First-principles data

uncovered (111) face of copper, surface Cu atom (bonded to 9 Cu, and to N and 2 Si of the adsorbate; level with the adsorbate-free surface's top heavy atom) beside intact adsorbed trisilylamine, 1.14 nm⁻² coverage | r2SCAN ΔSCF on r2SCAN+rVV10 geometries (remark: its lab check passed, but had no case like this) | core-level Cu 2p3/2 binding energy (from the Fermi level, calibrated to one measured line): 932.82 eV | core-level Cu 2p3/2 binding-energy shift (relative to the substrate's own line): 0.02 eV | initial-state part of the Cu 2p3/2 shift (relative to the substrate's own line): -0.10 eV | final-state (screening) part of the Cu 2p3/2 shift (relative to the substrate's own line): 0.12 eV